Computed values

Compound, Symmetry, Method, Modulus of rigidity [GPa], Young's modulus [GPa], ν, Crystal density [g/cm^3], Bulk modulus under hydrostatic loading [GPa], Universal anisotropy index A^U
Ag1 Al12 Sc4, Im-3m, r2SCAN, 56.9, 141, 0.24, 3.40, 91.5, 0.00